First-principles data

slab model of the orthorhombic Pca21 HfO₂ (111) surface (free-standing, 2 cation layers), polar axis: c, substitution: O → 2 F, substitutions per face per cell: 4, cell area: 45 Å², face labels: by as-cut polarization by r2SCAN+rVV10 (remark: not checked against measurements; the film left that phase as it relaxed, and what it became depends on the search; the phase may yet survive in DFT) -> average net cation charge from Bader analysis in cation layer 1, counted from the face with positive bound charge 2.75 e, average net cation charge from Bader analysis in cation layer 2, counted from the face with positive bound charge 2.74 e